the study of adsorption in BEEF-vdW (on RPBE's structures) gives the (001) surface of barium copper silicide (Ba2Cu5Si4) in C2/m, monoclinic (slab: large) a BEEF-vdW ensemble standard deviation of the H2O adsorption energy of 0.18 eV, a BEEF-vdW ensemble standard deviation of the NH3 adsorption energy of 0.21 eV and a σ_BEEF-vdW(ΔE_ads(H2O) − ΔE_ads(NH3)) of 0.04 eV.
the study of adsorption in BEEF-vdW (on RPBE's structures) gives the (51-1) surface of Ag-In-Sn compound Ag8In2Sn in C2/m, monoclinic (slab: large) a BEEF-vdW ensemble standard deviation of the H2O adsorption energy of 0.11 eV, a BEEF-vdW ensemble standard deviation of the NH3 adsorption energy of 0.15 eV and a σ_BEEF-vdW(ΔE_ads(H2O) − ΔE_ads(NH3)) of 0.10 eV.
the study of adsorption in BEEF-vdW (on RPBE's structures) predicts that the (100) surface of Fe-Co-Ga compound Fe3Co4Ga in P4/mmm, tetragonal (slab: large) has a BEEF-vdW ensemble standard deviation of the H2O adsorption energy of 0.17 eV, a BEEF-vdW ensemble standard deviation of the NH3 adsorption energy of 0.18 eV and a σ_BEEF-vdW(ΔE_ads(H2O) − ΔE_ads(NH3)) of 0.03 eV.
the study of adsorption in BEEF-vdW (on RPBE's structures) predicts that the (101) surface of Sr-Ir-Zn compound Sr4IrZn3 in Pm, monoclinic (slab: large) has a BEEF-vdW ensemble standard deviation of the H2O adsorption energy of 0.21 eV, a BEEF-vdW ensemble standard deviation of the NH3 adsorption energy of 0.16 eV and a σ_BEEF-vdW(ΔE_ads(H2O) − ΔE_ads(NH3)) of 0.06 eV.
the study of adsorption in BEEF-vdW (on RPBE's structures) gives the (103) surface of thulium copper germanide (TmCu2Ge2) in I4/mmm, tetragonal (slab: large) a BEEF-vdW ensemble standard deviation of the H2O adsorption energy of 0.17 eV, a BEEF-vdW ensemble standard deviation of the NH3 adsorption energy of 0.17 eV and a σ_BEEF-vdW(ΔE_ads(H2O) − ΔE_ads(NH3)) of 0.01 eV.